Simulation summary

Crystal	Symmetry	Functional	ΔEf [eV per atom]	experimental value
hexagonal V6Ge2C	No. 189	DFT (r2SCAN)	-0.4	-
orthorhombic Fe2RbSe3	No. 63	r2SCAN+rVV10	-0.8	-
tetragonal Mo3B2	No. 127	DFT (r2SCAN)	-0.4	-
Ba2YInSe5	Cmc21	r2SCAN+rVV10	-1.9	-
Cs2MnFeCl6	P-3m1	r2SCAN+rVV10	-1.9	-
monoclinic CoP4	No. 14	DFT (r2SCAN)	-0.3	-
cubic ZnPtC6N6	No. 225	DFT (r2SCAN)	0.3	-
hexagonal WB	No. 187	DFT (PBE)	0.1	WB (α, tetragonal Bg α-MoB-type, I41/amd): formation enthalpy = -63 kJ/mol (298 K)
orthorhombic FeOHCl	No. 36	r2SCAN+U+rVV10	-1.3	-
cubic TlYb3C	No. 221	DFT (r2SCAN)	-0.3	-
cubic ZnLi3	No. 225	DFT (PBE)	-0.1	-
orthorhombic BeNH2Br	No. 17	r2SCAN+rVV10	-0.9	-
tetragonal RuMg8Gd	No. 123	DFT (PBE)	0.0	-
cubic BeCsF3	No. 221	r2SCAN0	-2.8	-
CePtSi	P-6m2	DFT (r2SCAN)	-1.2	-
orthorhombic ThCsCl3F2	No. 62	r2SCAN+rVV10	-3.1	-
orthorhombic Ga5Os3Y4	No. 38	DFT (r2SCAN)	-0.5	-
tetragonal Hf2NiO5	No. 87	DFT (PBE)	-2.6	-
Co2NbO6	P42/mnm	DFT (r2SCAN)	-1.8	-
monoclinic FeLi2TeO6	No. 7	DFT (r2SCAN)	-1.6	-
ScNiC2	P4/nmm	DFT (r2SCAN)	-0.4	-
double perovskite Mn2NdBaO6	-	DFT (PBE)	-2.4	-
trigonal PbGe2O6	No. 162	HSEsol	-1.5	-
tetragonal Ag2BaSiS4	No. 121	r2SCAN+rVV10	-1.1	-
monoclinic PuSrBa2O6	No. 14	DFT (r2SCAN)	-3.1	PuSrBa2O6 (phase not stated): formation enthalpy = -3023.3 kJ/mol (single crystal, 298.15 K)
monoclinic CdPbTl2Se4	No. 5	r2SCAN+rVV10	-0.5	-
rock-salt ThSe	-	DFT (r2SCAN)	-1.7	-
orthorhombic SnRh2La	No. 63	DFT (PBE)	-0.6	-
rhombohedral GdCa2As2	No. 166	DFT (r2SCAN)	-1.3	-
orthorhombic NiLaO3	No. 62	DFT (r2SCAN)	-2.5	-
triclinic AlSe6Br3	No. 2	r2SCAN+D4	-0.5	-
orthorhombic Pd4RhBaAs3	No. 63	DFT (r2SCAN)	-0.7	-